Crystal; Symmetry; System; Functional; Remark; Result
Cl⁻ + MoF5 dissociation channel of isolated MoF5Cl⁻; -; -; ωB97M-V//ωB97X-D3(BJ); not checked against measurements; dissociation energy D_0 2.77 eV
cubic Ge (germanium); #227; [221] tensile deformation with full transverse and shear relaxation; PBEsol; -; "tensile stress (true) at 15% extension 12.0 GPa; tensile stress (true) at 17.5% extension 12.2 GPa; tensile stress (true) at 20% extension 12.1 GPa; tensile stress (true) at 22.5% extension 10.5 GPa"
amorphous indium zinc oxide with an atomic In:Zn ratio of 2:1; -; "In atom (bonded to 5 O; 3.66 Å from the defect) at interstitial H (charge -1; as H on metal; nearest metals In at 1.8 Å, In at 1.9 Å, Zn at 2.9 Å, In at 3.0 Å and Zn at 3.4 Å)"; r²SCAN; "such values missed their lab check, which had only other elements; a learned potential made the glass; usually not the lowest form at this charge"; "C_Q (e²qQ/h) of ¹¹⁵In 245 MHz; η_Q 0.55"
B3 aluminum antimonide; -; C on the Al site, defect charge +1, concentration 1e20 cm⁻³, carrier-phonon scattering not included; r2SCAN + T-matrix and Boltzmann transport; "this method missed its lab check on dopants that give free carriers; the defect's scattering is probably a little low"; "average phonon-defect scattering rate at 0.5 THz due to force-constant changes only 0.015 ns⁻¹; average phonon-defect scattering rate at 1 THz due to force-constant changes only 0.46 ns⁻¹; average phonon-defect scattering rate at 1.5 THz due to force-constant changes only 9.0 ns⁻¹; average phonon-defect scattering rate at 2 THz due to force-constant changes only 48 ns⁻¹; average phonon-defect scattering rate at 3 THz due to force-constant changes only 88 ns⁻¹"
phosphorus at a coherent Σ3 (111)[1-10] twin boundary in face-centered cubic iridium; -; substitutional solute on the Ir site, 5.21 atoms nm⁻²; r2SCAN + Landauer transport; "this method missed its lab check on pure metals' clean boundaries; may not be converged"; "excess specific resistance relative to the clean boundary 0.478 fΩ m²; specific resistance (resistance × area) 0.576 fΩ m²; average probability of electron reflection 52.2 %; Landauer conductance per unit area 0.9060 ×10¹⁵ S/m²"
orthorhombic GeHfNi; #62; r²SCAN meta-GGA geometry, axes labelled c, a, b from longest to shortest; r2SCAN + Boltzmann transport with a constant mean free path; "this method missed its lab check; the bands' parts of the mean Hall coefficient nearly cancel, so unequal scattering could change even its sign; so anisotropic that a polycrystal's value can lie far from the mean"; "Hall carrier density at 295 K from the absolute value of the average Hall coefficient 0.360 ×10²² cm⁻³; Hall mobility per nm of mean free path at 295 K 1.49 cm² V⁻¹ s⁻¹"
atomic Al adsorbed on Al/Sc-terminated Al3Sc(111) precovered with 16.4 Al per nm²; -; 1.16 nm² cell; RPBE//rev-vdW-DF2; "the same calculation in rev-vdW-DF2 missed its lab check on clean surfaces; the surface itself rearranges; the layer rearranges into a lower form than its reference; an adsorbed state may be short-lived"; "formation energy referenced to solid Al 0.27 eV; change in E_ads with respect to the pristine surface (positive = less strongly bound) 0.17 eV"
reaction Ni(acac)2* → Ni(acac)* + acac* on Ni/Si-terminated NiSi(111); -; acac: acetylacetonate; optB88-vdW//rev-vdW-DF2; "the same calculation in rev-vdW-DF2 missed its lab check; an adsorbed state has a lower form, perhaps behind a barrier; DFT didn't follow the whole path"; activation barrier relative to the adsorbed reactant 0.07 eV
N2O adsorbed on Si(111), with one CH3 on each top Si atom; -; coverage 0.87 per nm², intact; HSE06-D3//r2SCAN+rVV10; "not checked against measurements; at best metastable, as a reacted form is lower in r2SCAN+rVV10"; adsorbate binding energy E_b (more negative = stronger binding) -0.14 eV
gaseous NbF; -; name: niobium monofluoride; CCSD(T)//ωB97X-D3(BJ); not checked against measurements; "vertical ionization energy 7.40 eV; IE_ad 7.39 eV; VEA 1.03 eV"
amorphous TiO2 with 4.1 OH per nm²; -; reaction MoCl5 → MoCl4* + Cl* (with one of the surface's O pulled off it and onto the Mo), 1.46 nm² cell; optB88-vdW//r2SCAN+rVV10; "r2SCAN+rVV10 missed its lab check on barriers; a higher saddle may lie on the way; one patch of a glass that a learned potential made; other bonds change too"; apparent activation energy relative to the separated reactants -1.30 eV
decomposition of surface-bound CH3CC to surface-bound CH2CC and hydrogen adatom on Co(0001); -; -; optB88-vdW//rev-vdW-DF2; not checked against measurements; reaction energy at infinite separation of the adsorbed species 0.32 eV
decomposition of surface-bound NHN to surface-bound N2 and hydrogen adatom on Ru(0001); -; -; RPBE//rev-vdW-DF2; -; activation barrier relative to the adsorbed reactant 0.95 eV
a-InGaZnO4 (cooling rate 270 K/ps); -; "Zn atom (bonded to 4 O; 3.12 Å from the defect) at an O vacancy holding two H (charge 0; as two H on metals; the missing O was bonded to 1 In, 1 Ga and 2 Zn; nearest metals Ga at 1.9 Å, Zn at 2.1 Å, Zn at 3.1 Å, In at 3.3 Å and In at 3.4 Å)"; LAK on r2SCAN geometries; "such values missed their lab check; a learned potential made the glass; includes a lasting rearrangement of the glass"; zinc-67 quadrupolar coupling C_Q -27.1 MHz
gaseous SnF4(PH3); -; -; PBE0-D3(BJ); -; "shortest Sn–F bond distance between the central atom and a ligand 1.892 angstrom; maximum Sn-F distance between the central atom and its ligands 1.909 angstrom; coordination bond length Sn-P, central atom to ligand 2.710 angstrom; intrinsic atomic orbital charge on the central Sn 2.06 e; QTAIM charge on the central Sn 2.64 e"
Al,Ga-codoped polar orthorhombic (Pca2_1) ZrO2 with Al on 3.12% and Ga on 3.12% of the cation sites and compensating vacancies on 1.56% of the O sites; -; σ = 0, Zr30AlGaO63 SQS (one configuration), homogeneous P reversal through Pbcm, O anions traversing the metal planes; LDA; "the same calculation in r2SCAN+rVV10 missed its lab check; real films switch at far lower fields"; "E_c (intrinsic, max. path slope, forward) 15.8 MV/cm; intrinsic coercive field for backward switching, from the steepest slope of the energy path 14.3 MV/cm"
single Ru adatom on Mo(110) with both in-plane lattice constants reduced by 1.5%; -; -; transition-state theory on RPBE with r2SCAN+rVV10's prefactor; not checked against measurements; "adatom hop rate per path along the easy diffusion direction at 25 °C 3.2 s⁻¹; adatom hop rate per path along the easy diffusion direction at 100 °C 750 s⁻¹; adatom hop rate per path along the easy diffusion direction at 250 °C 390000 s⁻¹; adatom hop rate per path along the easy diffusion direction at 400 °C 1.2e+07 s⁻¹"
amorphous 1:2:1 indium-gallium-zinc oxide; -; "O atom (bonded to 1 In, 1 Ga and 2 Zn; 3.17 Å from the defect) at an O vacancy holding one H (charge +1; as H on metal; the missing O was bonded to 1 In, 2 Ga and 1 Zn; nearest metals Zn at 1.9 Å, In at 2.0 Å, Ga at 2.4 Å, Ga at 2.9 Å and Ga at 3.2 Å)"; r²SCAN; "not checked against measurements; a learned potential made the glass; includes a lasting rearrangement of the glass; without the cell's charged background, about 0.2 eV higher per unit of positive charge; with the core hole its sign may differ"; "initial-state ΔBE(O 1s) vs. the O mean in the defect-free film -0.22 eV; O 1s binding energy shift in the initial-state approximation, relative to the same atom without the defect 0.06 eV"
gas-phase dissociative electron attachment e⁻ + Ga(Me-amd) → Ga⁻ + Me-amd; -; Me-amd: N,N'-dimethylacetamidinato; ωB97M-V//ωB97X-D3(BJ); "not checked against measurements; an atom's spin-orbit lowering may be too small"; thermochemical reaction threshold ΔE(0 K) 3.43 eV
decomposition of surface-bound SiHF2 to surface-bound SiHF and fluorine adatom on Rh(111); -; -; optB88-vdW//rev-vdW-DF2; the same calculation in rev-vdW-DF2 missed its lab check; activation barrier relative to the adsorbed reactant 1.29 eV
amorphous 2:2:1 indium-gallium-zinc oxide; -; "O atom (bonded to 2 In and 1 Zn; 2.57 Å from the defect) at interstitial H (charge -1; as a hydroxyl; nearest metals Zn at 2.4 Å, Zn at 2.5 Å, In at 2.8 Å, In at 2.9 Å and In at 2.9 Å)"; HSE06 on r2SCAN geometries; "such values missed their lab check; a learned potential made the glass; metals trap two of the electrons, and in HSE06 such forms are almost never as stable as charge +1; includes a lasting rearrangement of the glass"; C_Q(¹⁷O) 5.95 MHz
bare TiN(100); -; "reaction HfCl4 → HfCl4* (between the inhibitors) at a full inhibitor layer of butanal (bound by butanal → C4H7O* + ½ H2; 5.6 per nm²), less one molecule per cell,, 1.78 nm² cell"; rev-vdW-DF2//r2SCAN+rVV10; not checked against measurements; energy change of reaction from isolated reactants to adsorbed products -1.50 eV
gas-phase dissociative electron attachment e⁻ + ZnMe2 → ZnMe⁻ + CH3; -; -; CCSD(T)//ωB97X-D3(BJ); not checked against measurements; thermochemical reaction threshold ΔE(0 K) 2.38 eV
electron-attachment-induced fragmentation of vapor-phase InCl(PH3) into In(PH3)⁻ and neutral Cl; -; -; r2SCAN-D4//ωB97X-D3(BJ); not checked against measurements; thermochemical reaction threshold ΔE(0 K) 3.92 eV